DFT results

Calculations on Pt on W's site at the 1/2⟨111⟩ screw dislocation in W [Im-3m] (Burgers vector 1/2⟨111⟩, line along ⟨111⟩, one defect per 8.2 Å of line) with DFT-PBEsol yield a distance from Pt to its nearest atom (at the core) of 2.68 Å, a Löwdin charge of Pt (at the core) of 0.39 e, a distance of its best site from the core's centre of 1.6 Å and an excess Voronoi volume of its best site in the clean core of 3.4 %.